surface-bound SiCl2SiCl3 on silicon-terminated TaSi2(10-12) was studied in rev-vdW-DF2, where its smallest bond length between Si of the adsorbate and Ta of the surface equals 2.63 Å, its shortest silicon-silicon bond from adsorbate to surface equals 2.93 Å, its longest Cl-Si bond length in the adsorbate equals 2.15 Å and its Si–Si bond length in the adsorbate equals 2.37 Å.